DFT results

optB86b-vdW run on YReOs2Si2 (space group Cmmm, no. 65), under an applied pressure of 4.5 GPa finished: density of states within about 0.2 eV of the Fermi energy = 0.693 states/eV per atom
PBEsol run on CoAg (space group P-6m2, no. 187) finished: density of states within about 0.2 eV of the Fermi energy = 1.132 states/eV per atom, Fermi velocity averaged over the Fermi surface = 3.043 10⁵ m/s, spin polarisation near the Fermi level = -73.49 %, largest single-site spin moment (m_max) = 1.854 Bohr magnetons
PBEsol run on HfMoN2 (space group P-3m1, no. 164), ε_[1-100] = +1.5%, uniaxial finished: density of states within about 0.2 eV of the Fermi energy = 0.288 states/eV per atom
LDA run on TaW2N3 (space group R32, no. 155), under biaxial strain of +1% in the (0001) plane finished: density of states within about 0.2 eV of the Fermi energy = 0.470 states/eV per atom
r²SCAN run on HgPtAs2 (space group R3m, no. 160) finished: density of states within about 0.2 eV of the Fermi energy = 0.494 states/eV per atom, Fermi velocity averaged over the Fermi surface = 6.467 10⁵ m/s
LDA (VWN) run on TiSnSe4, sheet, biaxial in-plane strain ε = -1% finished: density of states within about 0.2 eV of the Fermi energy = 0.209 states/eV per atom
PBE run on Ta5WN3 (space group Cm, no. 8), under biaxial strain of -2% in the (100) plane finished: density of states within about 0.2 eV of the Fermi energy = 0.435 states/eV per atom, strain energy Es = 19.10 meV per atom, avg. in-plane stress (+ = tension) = -11.51 GPa
PBE run on CrNiSe2 (space group P-3m1, no. 164), ε_[1-100] = -0.8%, uniaxial finished: density of states within about 0.2 eV of the Fermi energy = 0.579 states/eV per atom, spin polarisation near the Fermi level = 52.11 %, largest single-site spin moment (m_max) = 2.755 Bohr magnetons